[Cu(H$_{2}$PO$_{2}$)(H$_{2}$O)$_{2}$] in aqueous solution (distorted T-shaped, singlet, ligand bound by 1 O; ligand, in any protonation state: hypophosphite) was studied in B3LYP-D4/C-PCM with no outer waters, where its highest normal-mode frequency (harmonic) equals 3816 cm-1.

Antisite disorder in Ru2Al3 (I4/mmm) (long-range order parameter 0.90, where 1 is ordered and 0 random, begun with parallel moments, atoms at rest, averaged over directions, two spin channels in parallel) was studied in LDA + Kubo-Greenwood on PBEsol geometries (remark: not checked against measurements; spin mixing could raise it; relaxed without spin), where its residual electrical resistivity equals 203 μΩ·cm.

Within r2SCAN, a Zn atom (bonded to 4 O and 1 H; to 4 O without the defect; 1.89 Å from the defect) at an O vacancy with one H 3.5 Å away (charge -1; as H on metal; the missing O was bonded to 1 In and 3 Zn; the metals nearest to the vacant site are In at 1.6 Å, Zn at 1.9 Å, Zn at 2.6 Å, Zn at 2.6 Å and Zn at 3.0 Å) in amorphous In-Zn oxide (In:Zn = 1:5) (remark: not checked against measurements; a learned potential made the glass; metals trap two of the electrons, and in HSE06 such forms are almost never as stable as charge +1; includes a lasting rearrangement of the glass; without the cell's charged background, about 0.2 eV higher per unit of positive charge; with the core hole its sign may differ) is found to have an initial-state Zn 1s core-level binding energy shift relative to the Zn average in the defect-free film of 0.16 eV and an initial-state contribution to the Zn 1s binding energy shift, referenced to the same atom with no defect present of 0.04 eV.

Within r2SCAN, an O atom (bonded to 3 Ga at 1.83 to 1.99 Å) in amorphous In-Ga-Zn-O (In:Ga:Zn = 1:4:1) (quenched, defect-free, sample ID 7) (remark: such values missed their lab check; a learned potential made the glass) is found to have a C_Q(¹⁷O) of -4.79 MHz and a η$_{Q}$ of 0.79.